DFT results

DD-r²SCAN gives W on Hf's site in HfO2 (Pca21) (net spin 2 μB at charge -2 and 1 μB at charge -3) (remark: one charge is never the lowest (negative U); such values missed their lab check) a PL FWHM (0 K, hole capture, initial charge -3) of 0.42 eV.
DFT (r2SCAN) predicts that the N(C)–Vac(Si) center in 4H-carborundum (at the h site of C and the k site of Si, spin moment 2 μB in charge state -1 and 1 μB in charge state -2) (remark: such values missed their lab check) has a PL FWHM (0 K, hole capture, initial charge -2) of 0.36 eV.